Calculated properties

Crystal	System	Theory	Remark	log k (base 10, s⁻¹) referenced to the adsorbed state, T = 300 °C	log k (base 10, s⁻¹) referenced to the adsorbed state, T = 400 °C
α-cristobalite SiO$_2$(101) with 4.9 Q3 silanols (single Si-OH) per nm²	reaction O-Hf(C5H5)(NMe2)2* + H2O → O-Hf(NMe2)2(OH)* + CpH (co-reactant's ligand exchange; following O-H* + HfCp(NMe2)3 → O-Hf(C5H5)(NMe2)2* + HNMe2; the grafted Hf is bonded to one O of the surface), cell cross-section 1.63 nm² parallel to the surface	transition-state theory on RPBE//r²SCAN+rVV10	r2SCAN+rVV10 missed its lab check on barriers; a higher saddle may lie on the way	5.1	6.4